gas-phase abstraction Al(CH3CH(CH3)O)(CH3)2 + Cl -> Al(CH3CH(CH2)O)(CH3)2 + HCl | collision-limit rate theory on PBE0-D3(BJ)//ωB97X-D3(BJ) (remark: no saddle was found, and the real rate may be far lower; the pair may be trapped as a complex) | log10 of the upper-bound bimolecular rate constant in cm³/(molecule·s) at 100 °C (high-pressure limit): -9.4 | log10 of the upper-bound bimolecular rate constant in cm³/(molecule·s) at 200 °C (high-pressure limit): -9.3 | log10 of the upper-bound bimolecular rate constant in cm³/(molecule·s) at 300 °C (high-pressure limit): -9.3 | log10 of the upper-bound bimolecular rate constant in cm³/(molecule·s) at 400 °C (high-pressure limit): -9.2
the gas-phase ligand exchange NiCl2 + Ga(CH3)3 → Ni(CH3)Cl + Ga(CH3)2Cl | collision-limit rate theory on PW6B95-D3(BJ)//ωB97X-D3(BJ) (remark: not checked against measurements; no saddle was found, and the real rate may be far lower; the pair may be trapped as a complex) | log10 of the upper-bound bimolecular rate constant in cm³/(molecule·s) at 100 °C (high-pressure limit): -9.7 | log10 of the upper-bound bimolecular rate constant in cm³/(molecule·s) at 200 °C (high-pressure limit): -9.6 | log10 of the upper-bound bimolecular rate constant in cm³/(molecule·s) at 300 °C (high-pressure limit): -9.5 | log10 of the upper-bound bimolecular rate constant in cm³/(molecule·s) at 400 °C (high-pressure limit): -9.5
the gas-phase protolysis RuH2Cl2 + H2 → RuH3Cl + HCl | collision-limit rate theory on ωB97M-V//ωB97X-D3(BJ) (remark: this method missed its lab check on rates; no saddle was found, and the real rate may be far lower; a species has a lower, rearranged form; the pair may lose H2 instead; needs a change of spin, so may be far slower; a species is a high-lying singlet, not what would really form) | decadic logarithm of an upper limit on the high-pressure rate constant k_∞ (cm³ molecule⁻¹ s⁻¹) on the singlet potential energy surface at 100 °C: -21.5 | decadic logarithm of an upper limit on the high-pressure rate constant k_∞ (cm³ molecule⁻¹ s⁻¹) on the singlet potential energy surface at 200 °C: -18.7 | decadic logarithm of an upper limit on the high-pressure rate constant k_∞ (cm³ molecule⁻¹ s⁻¹) on the singlet potential energy surface at 300 °C: -16.9 | decadic logarithm of an upper limit on the high-pressure rate constant k_∞ (cm³ molecule⁻¹ s⁻¹) on the singlet potential energy surface at 400 °C: -15.6
gas-phase formation of Ga(CH3O)2F and HF from Ga(CH3O)F2 and CH3OH by protonolysis | collision-limit rate theory on ωB97M-V//ωB97X-D3(BJ) (remark: this method missed its lab check on rates; no saddle was found, and the real rate may be far lower) | log10 of the upper-bound bimolecular rate constant in cm³/(molecule·s) at 100 °C (high-pressure limit): -14.0 | log10 of the upper-bound bimolecular rate constant in cm³/(molecule·s) at 200 °C (high-pressure limit): -13.3 | log10 of the upper-bound bimolecular rate constant in cm³/(molecule·s) at 300 °C (high-pressure limit): -12.8 | log10 of the upper-bound bimolecular rate constant in cm³/(molecule·s) at 400 °C (high-pressure limit): -12.5
homogeneous gas reaction SiH(CH3)3 + Br → Si(CH3)3 + HBr (abstraction by Br) | collision-limit rate theory on r2SCAN-D4//ωB97X-D3(BJ) (remark: no saddle was found, and the real rate may be far lower) | log10 of the upper-bound bimolecular rate constant in cm³/(molecule·s) at 100 °C (high-pressure limit): -9.8 | log10 of the upper-bound bimolecular rate constant in cm³/(molecule·s) at 200 °C (high-pressure limit): -9.6 | log10 of the upper-bound bimolecular rate constant in cm³/(molecule·s) at 300 °C (high-pressure limit): -9.5 | log10 of the upper-bound bimolecular rate constant in cm³/(molecule·s) at 400 °C (high-pressure limit): -9.4
gas-phase formation of RhClF2 and HCl from RhCl2F and HF by protonolysis | collision-limit rate theory on PBE0-D3(BJ)//ωB97X-D3(BJ) (remark: the same calculation in ωB97M-V missed its lab check on rates; no saddle was found, and the real rate may be far lower) | log10 of the upper-bound bimolecular rate constant in cm³/(molecule·s) at 100 °C (high-pressure limit): -17.5 | log10 of the upper-bound bimolecular rate constant in cm³/(molecule·s) at 200 °C (high-pressure limit): -15.8 | log10 of the upper-bound bimolecular rate constant in cm³/(molecule·s) at 300 °C (high-pressure limit): -14.7 | log10 of the upper-bound bimolecular rate constant in cm³/(molecule·s) at 400 °C (high-pressure limit): -13.9
the gas-phase ligand exchange Ti(CH3)Cl3 + AlH(CH3)2 → TiH(CH3)Cl2 + Al(CH3)2Cl | collision-limit rate theory on PW6B95-D3(BJ)//ωB97X-D3(BJ) (remark: not checked against measurements; no saddle was found, and the real rate may be far lower) | log10 of the upper-bound bimolecular rate constant in cm³/(molecule·s) at 100 °C (high-pressure limit): -11.4 | log10 of the upper-bound bimolecular rate constant in cm³/(molecule·s) at 200 °C (high-pressure limit): -10.8 | log10 of the upper-bound bimolecular rate constant in cm³/(molecule·s) at 300 °C (high-pressure limit): -10.4 | log10 of the upper-bound bimolecular rate constant in cm³/(molecule·s) at 400 °C (high-pressure limit): -10.2
gas-phase formation of YCl2I and HCl from YCl3 and HI by protonolysis | collision-limit rate theory on PBE0-D3(BJ)//ωB97X-D3(BJ) (remark: the same calculation in ωB97M-V missed its lab check on rates; no saddle was found, and the real rate may be far lower) | log10 of the upper-bound bimolecular rate constant in cm³/(molecule·s) at 100 °C (high-pressure limit): -10.1 | log10 of the upper-bound bimolecular rate constant in cm³/(molecule·s) at 200 °C (high-pressure limit): -9.9 | log10 of the upper-bound bimolecular rate constant in cm³/(molecule·s) at 300 °C (high-pressure limit): -9.8 | log10 of the upper-bound bimolecular rate constant in cm³/(molecule·s) at 400 °C (high-pressure limit): -9.8
the gas-phase ligand exchange AlH2Cl + BH3 → AlH3 + BH2Cl | collision-limit rate theory on ωB97M-V//ωB97X-D3(BJ) (remark: not checked against measurements; no saddle was found, and the real rate may be far lower; the pair may be trapped as a complex) | log10 of the upper-bound bimolecular rate constant in cm³/(molecule·s) at 100 °C (high-pressure limit): -18.3 | log10 of the upper-bound bimolecular rate constant in cm³/(molecule·s) at 200 °C (high-pressure limit): -16.3 | log10 of the upper-bound bimolecular rate constant in cm³/(molecule·s) at 300 °C (high-pressure limit): -15.1 | log10 of the upper-bound bimolecular rate constant in cm³/(molecule·s) at 400 °C (high-pressure limit): -14.2
gas-phase formation of Sc(CH3O)Cl2 and HCl from ScCl3 and CH3OH by protonolysis | collision-limit rate theory on r2SCAN-D4//ωB97X-D3(BJ) (remark: the same calculation in ωB97M-V missed its lab check on rates; no saddle was found, and the real rate may be far lower; the pair may be trapped as a complex) | log10 of the upper-bound bimolecular rate constant in cm³/(molecule·s) at 100 °C (high-pressure limit): -11.1 | log10 of the upper-bound bimolecular rate constant in cm³/(molecule·s) at 200 °C (high-pressure limit): -10.8 | log10 of the upper-bound bimolecular rate constant in cm³/(molecule·s) at 300 °C (high-pressure limit): -10.6 | log10 of the upper-bound bimolecular rate constant in cm³/(molecule·s) at 400 °C (high-pressure limit): -10.4
vapor-phase conversion of InH2Cl and BH3 into InH3 and BH2Cl by exchange of ligands | collision-limit rate theory on ωB97M-V//ωB97X-D3(BJ) (remark: not checked against measurements; no saddle was found, and the real rate may be far lower) | log10 of the upper-bound bimolecular rate constant in cm³/(molecule·s) at 100 °C (high-pressure limit): -12.9 | log10 of the upper-bound bimolecular rate constant in cm³/(molecule·s) at 200 °C (high-pressure limit): -12.1 | log10 of the upper-bound bimolecular rate constant in cm³/(molecule·s) at 300 °C (high-pressure limit): -11.6 | log10 of the upper-bound bimolecular rate constant in cm³/(molecule·s) at 400 °C (high-pressure limit): -11.2
gas-phase protolytic ligand exchange between InF3 and CH3CH(CH3)OH forming In(CH3CH(CH3)O)F2 and HF | collision-limit rate theory on CCSD(T)//ωB97X-D3(BJ) (remark: the same calculation in ωB97M-V missed its lab check on rates; no saddle was found, and the real rate may be far lower; the pair may be trapped as a complex) | log10 of the upper-bound bimolecular rate constant in cm³/(molecule·s) at 100 °C (high-pressure limit): -11.1 | log10 of the upper-bound bimolecular rate constant in cm³/(molecule·s) at 200 °C (high-pressure limit): -11.1 | log10 of the upper-bound bimolecular rate constant in cm³/(molecule·s) at 300 °C (high-pressure limit): -11.1 | log10 of the upper-bound bimolecular rate constant in cm³/(molecule·s) at 400 °C (high-pressure limit): -11.1
vapor-phase conversion of TiHBr3 and AlH3 into TiH2Br2 and AlH2Br by exchange of ligands | collision-limit rate theory on CCSD(T)//ωB97X-D3(BJ) (remark: not checked against measurements; no saddle was found, and the real rate may be far lower; the pair may be trapped as a complex) | log10 of the upper-bound bimolecular rate constant in cm³/(molecule·s) at 100 °C (high-pressure limit): -14.5 | log10 of the upper-bound bimolecular rate constant in cm³/(molecule·s) at 200 °C (high-pressure limit): -13.1 | log10 of the upper-bound bimolecular rate constant in cm³/(molecule·s) at 300 °C (high-pressure limit): -12.1 | log10 of the upper-bound bimolecular rate constant in cm³/(molecule·s) at 400 °C (high-pressure limit): -11.5
vapor-phase conversion of CuCl and Ga(CH3)3 into Cu(CH3) and Ga(CH3)2Cl by exchange of ligands | collision-limit rate theory on PBE0-D3(BJ)//ωB97X-D3(BJ) (remark: not checked against measurements; no saddle was found, and the real rate may be far lower; the pair may be trapped as a complex) | log10 of the upper-bound bimolecular rate constant in cm³/(molecule·s) at 100 °C (high-pressure limit): -9.5 | log10 of the upper-bound bimolecular rate constant in cm³/(molecule·s) at 200 °C (high-pressure limit): -9.5 | log10 of the upper-bound bimolecular rate constant in cm³/(molecule·s) at 300 °C (high-pressure limit): -9.5 | log10 of the upper-bound bimolecular rate constant in cm³/(molecule·s) at 400 °C (high-pressure limit): -9.4
gas-phase oxidative addition Rh(C2H4)Cp + GeH4 → RhH(C2H4)(GeH3)Cp | collision theory for hard spheres 5 Å across (remark: not checked against measurements; no saddle was found, and the real rate may be far lower; may be far slower at low pressure) | log10 of the upper-bound bimolecular rate constant in cm³/(molecule·s) at 100 °C (high-pressure limit): -9.5 | log10 of the upper-bound bimolecular rate constant in cm³/(molecule·s) at 200 °C (high-pressure limit): -9.5 | log10 of the upper-bound bimolecular rate constant in cm³/(molecule·s) at 300 °C (high-pressure limit): -9.4 | log10 of the upper-bound bimolecular rate constant in cm³/(molecule·s) at 400 °C (high-pressure limit): -9.4
gas-phase protolysis Ni(tmeda)Cl2 + H2O2 → Ni(tmeda)(OOH)Cl + HCl, tmeda: tetramethylethylenediamine | collision-limit rate theory on ωB97M-V//ωB97X-D3(BJ) (remark: this method missed its lab check on rates; no saddle was found, and the real rate may be far lower) | log10 of the upper-bound bimolecular rate constant in cm³/(molecule·s) at 100 °C (high-pressure limit): -20.5 | log10 of the upper-bound bimolecular rate constant in cm³/(molecule·s) at 200 °C (high-pressure limit): -18.3 | log10 of the upper-bound bimolecular rate constant in cm³/(molecule·s) at 300 °C (high-pressure limit): -16.8 | log10 of the upper-bound bimolecular rate constant in cm³/(molecule·s) at 400 °C (high-pressure limit): -15.8